Q: What does BEEF-vdW give for tetragonal Cs3TlCd2Ti2O8 (#81) (remark: doubtful: the cell and its end members may not have kept one structure)?
A: The enthalpy of mixing ΔH_mix from the I-4 end members Cs2CdTiO4 and Tl2CdTiO4 is 1.784 meV atom⁻¹.